Task: estimate the r²SCAN+SOC result for BaLaS2 (space group C2/m, #12).
Answer: atomic volume 29 Å³ per atom